Simulation summary

| formula | system | functional | remark | mean energy of formation per adsorbate from Cl2(g) at 14.4 per nm² [eV] |
|---|---|---|---|---|
| layer of Cl adatoms on the (321) surface of Mo | in-plane cell area 1.11 nm² | optB88-vdW//rev-vdW-DF2 | the surface itself rearranges; a forced packing, past saturation | -2.00 |